First-principles data

With HSE06, we obtain for an arsenic substitutional on nitrogen (As_N) in boron nitride (BN) [F4̄3m, cubic] (zero net charge) a radial distance R of the 4 nearest B atoms from As of 1.81 Å and a stretching force constant between arsenic and each of its 4 nearest boron atoms of 27.6 eV/Å².
Calculations on cubic boron arsenide with r²SCAN yield a radial distance R of the 4 nearest B atoms from As of 2.07 Å and a stretching force constant between arsenic and each of its 4 nearest boron atoms of 8.2 eV/Å².